La₂FeVO₆ in C2/m by r²SCAN+U → magnetic moment 0.30 μ_B/atom
Sr3Ca6SiSb2N2 in P-3m1 by r²SCAN+rVV10 → D_calc 3.61 g cm⁻³, cohesion energy 3.77 eV atom⁻¹
SnMoO₃ in P-1 by r²SCAN+rVV10 → enthalpy of formation -1.79 eV atom⁻¹
Mo₈O₂₁ in C2 by hybrid DFT (HSE06) → magnetic moment 0.00 μ_B/atom
Ca₂NiZn₂P₃ in P6₃/mmc by PBEsol+DMFT at 600 K with a fixed double counting, paramagnetic → computed paramagnetic-phase band gap from dynamical mean-field theory 0.0 eV, correlation-induced mass enhancement calculated with DMFT 1.60, coefficient of the T-linear electronic heat capacity per formula unit in DMFT 10.1 mJ/(mol K²), max. local √⟨m_z²⟩ (DMFT) 0.97 μB, maximum single-axis long-lived local moment of the paramagnetic phase from DMFT 0.20 μB
Ta₄SnAs₅ in C2/m by r²SCAN+rVV10 → D_calc 10.70 g cm⁻³, ΔE vs. competing phases 47 meV atom⁻¹, cohesion energy 5.73 eV atom⁻¹, DOS at the Fermi level 0.19 per eV per atom
Mn₆CuGaN₂ in Amm2 by DFT (r2SCAN) → V/N 12.1 Å^3/atom
YbCrSb in P4/nmm by r²SCAN+rVV10 → maximum local magnetic moment 3.75 μB, spontaneous magnetization 0.00 T, magnitude of the spin polarisation P at the Fermi energy 0.00 %, energy of the lowest non-ferromagnetic order relative to the ferromagnetic state -466 meV per magnetic atom
Sr₄O₃ in P-3m1 by DFT (r2SCAN) → magnetic moment 0.00 μ_B/atom
LiSi₂BN₄ in I-4 by DFT (r2SCAN) → modulus of rigidity (G) 175.7 GPa, modulus of elasticity 426 GPa
Mn₂ZnGaGe₂ in P4mm by DFT (r2SCAN) → bulk modulus B0 73 GPa
CuHgPCl in P21/c by r²SCAN+rVV10 → ΔE vs. competing phases 73 meV atom⁻¹, cohesion energy 2.80 eV atom⁻¹
ZnHfO₃ in Pc by DFT (r2SCAN) → V/N 11.5 Å^3/atom
Ti₂TcO₆ in P-31m by DFT (r2SCAN) → maximum local magnetic moment 1.67 μB, spontaneous magnetization 0.00 T, energy of the lowest non-ferromagnetic order relative to the ferromagnetic state -50 meV per magnetic atom
ZnCoFe₂V₂O₁₀ in Pmn2₁ by r²SCAN+U → maximum local magnetic moment 3.94 μB, spontaneous magnetization 0.00 T, energy of the lowest non-ferromagnetic order relative to the ferromagnetic state -50 meV per magnetic atom
CaTcN₂ in I-42d by DFT (r2SCAN) → V/N 13.6 Å^3/atom
CuCd2O3 in Immm by r²SCAN+U → V/N 12.0 Å^3/atom
AgRuO3 in R-3 by DFT (r2SCAN) → enthalpy of formation -0.80 eV atom⁻¹
Co₂IrAl₄ in I4/mmm by DFT (r2SCAN) → maximum local magnetic moment 0.67 μB, spontaneous magnetization 0.00 T, magnitude of the spin polarisation P at the Fermi energy 0.00 %, energy of the lowest non-ferromagnetic order relative to the ferromagnetic state -21.1 meV per magnetic atom
MgMn₃O₄ in P6₃mc by r²SCAN+U → maximum local magnetic moment 4.04 μB, spontaneous magnetization 0.00 T, energy of the lowest non-ferromagnetic order relative to the ferromagnetic state -106 meV per magnetic atom
Sc16MgIrGa6Al8 in Fm-3m by DFT (PBEsol) → computed electronic band gap 0.00 eV
AgAuCF6 in P-1 by r²SCAN+rVV10 → enthalpy of formation -1.55 eV atom⁻¹
Nb2MoO7 in P21/c by HSE06+D3 → magnetic moment 0.00 μ_B/atom
CaNiSnN₂ in Pm by DFT (r2SCAN) → computed electronic band gap 0.00 eV
Hf₆Zr₂C in P2₁/m by DFT (r2SCAN) → magnetic moment 0.00 μ_B/atom
Cu₂RuWO₆ in P1 by DFT (r2SCAN) → enthalpy of formation -1.38 eV atom⁻¹
Mn₃NiSi₄ in P2₁, double counting: fixed, bands: r2scan, kelvin: 600 by r²SCAN+DMFT at 600 K with a fixed double counting, paramagnetic → computed paramagnetic-phase band gap from dynamical mean-field theory 0.0 eV
Cu5FeSc2Ga3AlO13 in P3m1 by r²SCAN+U → enthalpy of formation -2.07 eV atom⁻¹
Pt₃Ga₂As in Pnma, (021)-oriented surface by DFT (r2SCAN) → workfunction 4.76 eV
C₄₂H₂₂O₂N₆S₈ in P-1, (01-1)-oriented surface by r²SCAN+rVV10 → surface energy per unit area 0.14 J/m²
BaHfWO₆ in P-1 by DFT (r2SCAN) → D_calc 6.88 g cm⁻³, ΔE vs. competing phases 54 meV atom⁻¹, cohesion energy 6.84 eV atom⁻¹
ZnGeC in P-3m1 by DFT (r2SCAN) → magnetic moment 0.00 μ_B/atom